First-principles data

Formula  Space group  Case  Functional  Remark  Result
unimolecular decomposition SiClBrI⁻ → I + SiClBr⁻ in vacuum  -  -  ωB97M-V//ωB97X-D3(BJ)  not checked against measurements  ΔE of dissociation at 0 K 3.21 eV
InGaZnO4 (amorphous, low density, 4.75 g/cm³)  -  O atom (bonded to 1 Ga and 3 Zn; 3.69 Å from the defect) at interstitial H (charge -1; as a hydroxyl; nearest metals Zn at 2.4 Å, Zn at 2.4 Å, Zn at 2.5 Å, Zn at 2.5 Å and Ga at 2.6 Å)  DFT (r2SCAN)  such values missed their lab check; a learned potential made the glass; it may ionize in a larger cell; metals trap two of the electrons, and in HSE06 such forms are almost never as stable as charge +1  electric quadrupole coupling constant C_Q of the O-17 nucleus 1.94 MHz; quadrupolar asymmetry 0.38
EtOH adsorbed on Si(111), with one H on each top Si atom  -  intact molecule, surface coverage 0.87 nm^-2  r²SCAN+rVV10  -  total Bader charge summed over the adsorbate atoms, net of nuclear charge -0.02 e; ΔE_vac on adsorption -0.06 eV
hydroxylated monoclinic ZrO2(-111), with 4.5 bridging OH per nm²  -  reaction Hf(NEtMe)4 → Hf(NEtMe)3* + NEtMe* (with further changes of bonds; Hf(NEtMe)4 = tetrakis(ethylmethylamido)hafnium), 1.33 nm² cell, gas at 10 Pa  transition-state theory on HSE06-D3(BJ)//r²SCAN+rVV10  r2SCAN+rVV10 missed its lab check on sticking probabilities; a higher saddle may lie on the way; an upper limit; no saddle was found  log10 of the reactive sticking probability at 250 °C 0.0
beta-Si3N4  P63/m, #176  Hf_Si center, μ_tot(q = 0) = 0 μB, μ_tot(q = -1) = 1 μB  HISS  this method missed its lab check  ε(0/−) − E_v 5.32 eV; E_c − ε(0/−) 1.30 eV
reaction [Cr(H2O)6]³⁺ + C6H4N3⁻ ⇌ [Cr(C6H5N3)(OH)(H2O)4]²⁺ + H2O in aqueous solution  -  ligand, in any protonation state: benzotriazole  ωB97M-V/SMD//B3LYP-D4 with no outer waters  this method missed its lab check; the method's mean absolute error on like measurements is 8.1 log units  log10 of the stability constant at 25 °C 17.3; standard Gibbs energy of reaction (Δ_rG°) at 25 °C -98.7 kJ mol⁻¹
α-Al2O3  R-3c, #167  Li_Al center, q = -2, w/o free-carrier scattering, directional avg.  PBEsol (partly with r²SCAN force constants) + T-matrix and Boltzmann transport  the same calculation in r2SCAN missed its lab check on dopants that give free carriers; the defect's scattering is probably a little low  lattice thermal conductivity κ_L (300 K, 1e17 defects/cm³) 36.5 W m⁻¹ K⁻¹; phononic thermal conductivity at room temperature with 1 × 10¹⁸ defects per cubic centimeter 36.4 W m⁻¹ K⁻¹; κ_L at room temperature with 1 × 10¹⁹ defects/cm³ 36.0 W m⁻¹ K⁻¹; lattice thermal conductivity (LTC) with 1 × 10^20 defects/cm^3 at room temperature 32.6 W m⁻¹ K⁻¹; 300 K lattice thermal conductivity at a defect density of 1E21 cm-3 22.0 W m⁻¹ K⁻¹
N(CH3)3 on Ni-terminated δ-Ni2Si(100), axes b < a < c  -  -  detailed balance with unit sticking on r²SCAN+rVV10//rev-vdW-DF2  the same calculation in rev-vdW-DF2 missed its lab check on binding energies  lg(k_des/s⁻¹) at T = 200 °C -0.3; lg(k_des/s⁻¹) at T = 300 °C 2.6; lg(k_des/s⁻¹) at T = 400 °C 4.6
oxygen vacancy in amorphous mixed In–Ga oxide, metal ratio In:Ga = 1:2  -  S1 (180-atom structural model)  HISS  a learned potential made the glass; not checked against measurements; a lower path may be missing  long-range diffusion barrier relative to the most stable site, q = +2 1.65 eV
formation of CH3* and an adsorbed hydrogen atom from CH4* on silicon-terminated C49-type TiSi2(021) (Miller indices for a < c < b)  -  -  optB88-vdW//rev-vdW-DF2  the same calculation in rev-vdW-DF2 missed its lab check; the barrier may be too low, as DFT didn't follow the whole path  forward barrier E_a,fwd, referenced to the adsorbed reactant 1.49 eV; E_a,app (from the gas-phase reactant) 1.33 eV
CH3C(CH)CH3 adsorbed on Ru(10-15)  -  -  rev-vdW-DF2  -  q_Bader(ads) -0.38 e; change in work function due to adsorption of one adsorbate per 1.35 nm² -0.43 eV; largest harmonic frequency of the adsorbed species 3006 cm-1
aqueous cleavage of the Si-O bond of Si(OH)2-O in the ring Si(OH)2O(SiH2O) (a cluster model of strained SiO2) by acid hydrolysis with H3O⁺  -  1 M etchant, 3 more waters treated explicitly, associative channel, distinct from the lowest-lying path found  DLPNO-CCSD(T)/CBS//B3LYP-D4 plus ωB97M-V/SMD solvation  this method missed its lab check; probably too high, as the hydronium must stay beside the bond  Gibbs free energy barrier at 25 °C (largest rise from the reactants or any preceding minimum) 62.4 kJ mol⁻¹
amorphous oxide with a metal composition of In:Ga:Zn = 3:1:2  -  Zn atom (bonded to 4 O at 1.92 to 2.02 Å), sample 3, generated by quenching, no defect introduced  HSE06 on r²SCAN geometries  such values missed their lab check; a learned potential made the glass  ⁶⁷Zn quadrupole coupling constant (C_Q) 20.0 MHz
ScNi2Si2  I4/mmm, #139  -  DFT (PBEsol)  not checked against measurements  electron-phonon coupling strength λ 0.334; transport electron-phonon coupling constant λ_tr along a 0.363; transport electron-phonon coupling constant λ_tr along c 0.384; ω_ln (log-averaged phonon frequency) 21.6 meV
In-Zn-O in the amorphous phase (In:Zn at. ratio 1:1)  -  O atom (of those within 4 Å) whose 1s level changes most at an O vacancy (charge +2)  r²SCAN with a full core hole  such values missed their lab check; a learned potential made the glass; some sites aren't minima in HSE06; some sites include a lasting rearrangement of the glass  defect-induced shift of the O K-edge XANES centroid for the same atom (mean of 16 sites) -0.02 eV; O K-edge absorption centroid shift relative to the same atom without the defect, minimum over 16 sites -0.57 eV; defect-induced shift of the O K-edge XAS centroid for the same atom (highest of 16 sites) 0.40 eV; 1σ dispersion of the change in X-ray absorption centroid position at the oxygen K edge over 16 sites 0.22 eV; shift in the centre of gravity of the O K-edge absorption with respect to the same atom in the absence of the defect, mean across the 6 sites with 2 In and 2 Zn bonded neighbours 0.01 eV; shift in the centre of gravity of the O K-edge absorption with respect to the same atom in the absence of the defect, mean across the 4 sites with 3 In and 1 Zn bonded neighbours 0.01 eV
Ge(100) (2×1) reconstructed surface with every dimer atom capped by one H  -  reaction Ge-H* + Ge2H6 → Ge-GeH2(GeH3)* + H2, 1.28 nm² slab cell, gas phase at 10 Pa  transition-state theory on ωB97M-V//r²SCAN+rVV10  not checked against measurements  log10(k_des/s⁻¹) of the gaseous product at 250 °C 11.6
hydroxylated wurtzite ZnO(0001), with 5.6 bridging OH per nm²  -  surface Zn atom (bonded to 3 O, and to O of the adsorbate; 1.3 Å below the adsorbate-free surface's top heavy atom) beside reacted acetic acid (split into C2H3O2 (on Zn) and H (on O)), coverage 0.92 per nm²  PBEsol ΔSCF on r²SCAN+rVV10 geometries  the slab has an unscreened polarization field; the slab's own field lowers the top's lines by roughly 0.2 eV against the substrate's; other products may be lower  Zn 2p3/2 chemical shift referenced to the substrate's own Zn 2p3/2 line 0.10 eV
wurtzite CdS  P63mc, #186  As_S center  DD-RSH-CAM  this method missed its lab check on levels  photoluminescence linewidth at room temperature for recombination of a conduction-band electron with the defect in charge state 0 0.39 eV
amorphous oxide with a metal composition of In:Ga:Zn = 2:2:1  -  O atom (of a hydroxyl; neighbours Ga at 1.89 Å (which has 4 O), Zn at 2.15 Å (5 O); H at 0.967 Å; 0.97 Å from the defect) at interstitial H (charge +1; as a hydroxyl; nearest metals Ga at 2.3 Å, Zn at 2.6 Å, Ga at 2.9 Å, In at 3.1 Å and Ga at 3.2 Å), convolved with a 1 eV broadening function, energies calibrated on the observed peak of ZnO  r²SCAN with a full core hole  not checked against measurements; a learned potential made the glass; includes a lasting rearrangement of the glass  O K-edge XAS peak cross-section (1st of 2 peaks) 1.47 Mb; absolute height of the 2nd of 2 peaks in the oxygen K-edge absorption spectrum 0.83 Mb
Al,Sc-codoped t-Hf0.5Zr0.5O2 (P42/nmc) with 3.12% Al and 3.12% Sc on the cation sublattice and 1.56% of O sites vacant for charge compensation  -  zero stress, one Hf15Zr15AlScO63 special quasirandom structure (SQS)  DFT (r2SCAN)  the same calculation in r2SCAN+rVV10 missed its lab check; the tetragonal cell is distorted, and is tetragonal only on average  ⟨ε^S⟩, static relative permittivity 39.0; smallest eigenvalue of the static ε_r tensor at zero strain change 19.8; intermediate principal low-frequency dielectric constant at constant strain, ionic plus electronic 39.5; largest principal low-frequency dielectric constant, clamped (fixed strain) 57.7
the gas-phase dissociative electron attachment e⁻ + GeH3 → GeH2 + H⁻  -  -  CCSD(T)//ωB97X-D3(BJ)  not checked against measurements  0 K thermochemical limit for the reaction 1.72 eV
C  Fd-3m, #227  Cu_C center, charge 0, spin 3/2, about Td symmetry, nucleus: Cu with 4 C at 1.79 Å, part of the defect and with the most spin  r²SCAN on HSE06 geometries  transition-metal guests' couplings missed their lab check; the orbital term is left out, and may be large  ⁶³Cu anisotropic HFCC T with A∥ = A_iso + 2T 0.00 MHz
BHCl + F⁺ + 2e⁻ channel in the electron ionization of gas-phase BHFCl  -  -  PBE0-D3(BJ)//ωB97X-D3(BJ)  not checked against measurements  0 K thermochemical limit for the reaction 24.47 eV
WSi2  I4/mmm  interstitial W  LAK + defect scattering theory  not checked against measurements; only the initial slope, as a whole at.% may add far less; a host atom left its site as it relaxed  direction-averaged residual resistivity per atomic percent in the dilute limit 157 μΩ cm per at.%
amorphous Ga-Zn oxide (Ga:Zn = 1:2)  -  Ga atom (bonded to 4 O; 3.46 Å from the defect) at an O vacancy (charge 0; the missing O was bonded to 1 Ga and 2 Zn; nearest metals Zn at 1.4 Å, Ga at 1.5 Å, Zn at 2.2 Å, Ga at 3.2 Å and Ga at 3.5 Å)  DFT (r2SCAN)  not checked against measurements; a learned potential made the glass; with the core hole its sign may differ  initial-state chemical shift of the Ga 1s binding energy from its mean in the defect-free film -0.02 eV; Ga 1s binding energy shift in the initial-state approximation, relative to the same atom without the defect -0.07 eV
bcc W(100) capped with a thin melt-quenched SiOCH layer  -  layer with 53 atoms nm⁻², mean of 2 structures, cell cross-section 161 Å²  DFT (r2SCAN)  a learned potential made the layer; the bare face reconstructs in this cell  average W–C bond length between deposited atoms and the substrate 2.25 Å; average W–H bond length between deposited atoms and the substrate 1.90 Å; average W–O bond length between deposited atoms and the substrate 2.08 Å; average W–Si bond length between deposited atoms and the substrate 2.71 Å
bond scission in CH3CH* yielding CH2CH* + H* on hexagonal MoSi2(10-11) terminated by Si atoms  -  -  r²SCAN+rVV10//rev-vdW-DF2  not checked against measurements  ΔE_rxn (species adsorbed separately) 0.03 eV
gas-phase reaction LaCp2(SMe) → LaCp2 + SMe  -  -  r²SCAN-D4//PBE0-D3(BJ)  not checked against measurements  enthalpy of bond dissociation at 298 K 351.1 kJ mol⁻¹
cleavage of the Si–O bond in the Al silicate model cluster Si(OH)3-OAl(OH)2(H2O) by aqueous HF  -  3 extra explicit H2O, [etchant] = 1 M, associative pathway  LC-ωPBE-D3(BJ)/SMD//B3LYP-D4  this method missed its lab check; the metal has fewer neighbors than in many solids, so may react far more easily than its film; the metal may hold too few waters; forms with a further bridge, which can be much lower, were left out  Gibbs free energy barrier at 25 °C (largest rise from the reactants or any preceding minimum) 61.8 kJ mol⁻¹; log10 of the Eyring rate constant per bond (s⁻¹) at 25 °C and 1 M etchant 2.0
Ti2N  P42/mnm  Al on N's site  DFT (r2SCAN)  not checked against measurements  heat of solution of aluminum (references: bulk Al, N2) 7.75 eV
bare Mo(110) facet  -  reaction OH* → O* + H* (ligand's decomposition on a metal; following H2O → OH* + H), 1.12 nm² slab cell  transition-state theory on r²SCAN+rVV10  -  log k (base 10, s⁻¹), 100 °C 5.7; log k (base 10, s⁻¹), 200 °C 7.2; log k (base 10, s⁻¹), 300 °C 8.3; log k (base 10, s⁻¹), 400 °C 9.0
unsaturated bond on a Ga atom bonded to three As atoms, close to the interface of HfO2 on GaAs(110)  -  1.0 Å into the GaAs from interface 2, the lower (110) face of GaAs against HfO2, total charge +1, reaction: Ga-H + H in a bond of the channel → bare Ga + H2  DFT (r2SCAN)  one path at one site in one model; the bonds that change differ from those named; only H's modes are counted; not checked against measurements  zero-point energy of the transition state minus that of the reactant state, with hydrogen -0.114 eV; ZPE correction to the forward barrier (D) -0.080 eV; ΔZPE‡_rev (H) -0.080 eV; zero-point energy correction to the reverse barrier for deuterium -0.057 eV; zero-point energy correction to the reaction energy, with hydrogen -0.034 eV; ZPE correction to ΔE_rxn with D in place of H -0.024 eV